Simulation summary

ZrTiHfS6 [Cm] by optB88-vdW => average volume per atom 21.2 Å^3/atom
HfCu$_{4}$Zn [F$\bar{4}$3m] by LAK (remark: doubtful: it includes the strain energy of another functional's geometry) => ΔH$_{f}$ -0.11 eV atom⁻¹
half-Heusler TaRuSb, +2.4% uniaxial deformation along [001] by DD-RSH-CAM => calculated minimum direct band gap 2.193 eV
Mn$_{2}$FeZn [P4/mmm] by MACE-MPA-0 (machine-learned potential) (remark: without LO-TO splitting) => highest phonon wavenumber at q = 0 (without LO–TO splitting) 248 cm^-1
Sc$_{3}$Zn$_{2}$Ga [P4/mmm] by r²SCAN => ρ$_{calc}$ 5.016 g/cm³, ⟨d$_{NN}$⟩ 2.881 Å, a-axis length 3.329 Å, cell length c 10.02 Å, ⟨d⟩ from the Ga site to its 14 NNs 3.089 Å
BePbS$_{2}$ [Pmc2$_{1}$] by HSE06 => calculated minimum direct band gap 2.382 eV
MgHg$_{2}$ZnTe$_{4}$ [P3m1] by optB88-vdW => average volume per atom 34.5 Å^3/atom
B2 cobalt monosilicide, +1% uniaxial deformation along [001] by HSE06 => DOS within ~0.2 eV of E$_{F}$ 0.100 states/eV per atom, spin polarisation of the electronic states near the Fermi level 47.37 %, maximum site-projected spin moment 1.079 μ_B, energy difference ΔE with respect to the unstrained lattice 0.440 meV per atom, uniaxial tensile stress (negative in compression) 1.671 GPa
In$_{5}$AlP$_{4}$As$_{2}$ [P3m1], (0001) biaxial strain, ε = +2.4% by HSE06 => lowest zone-centre optic mode frequency (negative when imaginary) 34.58 cm^-1
InSbS4 [P2/m], -1.5% uniaxial strain along [010] by optPBE-vdW => energy difference ΔE with respect to the unstrained lattice 1.748 meV per atom, uniaxial tensile stress (negative in compression) -1.516 GPa
MnNi$_{5}$ [Cmmm] by optB86b-vdW => magnetic moment 1.01 μ_B/atom
Mg2Zn3O5 [Cm] by PBEsol => θ$_{D}$^el 444.1 K
Zn5SeTe4 [I-4] by Stillinger-Weber (force field) => C44 28.25 GPa, polycrystalline Poisson's ratio ν (Hill average) 0.324, polycrystalline P-wave velocity 4.115 km/s, transverse sound velocity v$_{t}$ of the polycrystalline aggregate 2.098 km/s, θ$_{D}$^el 232.9 K
2H-WTe2 [P63/mmc], -0.8% uniaxial strain along [0001] by vdW-DF-cx => energy difference ΔE with respect to the unstrained lattice 0.157 meV per atom, uniaxial tensile stress (negative in compression) -0.334 GPa
TiNb$_{3}$V$_{2}$Bi$_{2}$ [I4mm] by PBEsol => polycrystalline P-wave velocity 4.543 km/s, transverse sound velocity v$_{t}$ of the polycrystalline aggregate 2.095 km/s, θ$_{D}$^el 268.5 K
HgZn$_{3}$Se$_{2}$Te$_{2}$ [P3m1], +1.5% uniaxial deformation along [11$\bar{2}$0] by r²SCAN => average volume per atom 27.4 Å^3/atom
KLaHf$_{2}$O$_{6}$ [C2/m] by HSE06 => average volume per atom 18.8 Å^3/atom
HfTi$_{3}$Zr$_{4}$N$_{2}$ [Fmmm] by HSE12 => calculated E$_{g}$ 0.00 eV
C11b Cr$_{2}$Al by r²SCAN => average volume per atom 12.4 Å^3/atom
FeCoS$_{2}$ [P$\bar{4}$m2] by r²SCAN (remark: doubtful: it includes the strain energy of another functional's geometry) => mixing energy relative to FeS and CoS in the P4/nmm structure -31.52 meV per atom
CsCdAs [P4/nmm] by TPSSh => calculated E$_{g}$ 0.82 eV
Y$_{3}$InO [Pm$\bar{3}$m] by PBEsol => ρ(300 K) 23.1 μΩ cm
CaIr2SiGe [I4mm] by LAK => average volume per atom 17.6 Å^3/atom
Ca$_{2}$Pt$_{2}$Ga [C2/m] by WC => calculated E$_{g}$ 0.00 eV